{"formula": "α-Al2O3", "sg": "R-3c", "case": "Si on Al's site next to interstitial O, charge -1, C1 symmetry", "xc": "RPBE at r2SCAN's lattice", "mean distance from Si to 3 O neighbours (for the defect's Si, 80-site cell, one k-point) [Å]": 1.727, "mean distance from O to 3 Al neighbours (for the defect's O, 80-site cell, one k-point) [Å]": 1.904}